{"compound": "TaNbP4", "space_group": "P-1, No. 2", "method": "M06-SX", "remark": "doubtful: it includes the strain energy of another functional's geometry", "mixing energy relative to NbP2 and TaP2 in the C2/m structure [meV/atom]": -0.340}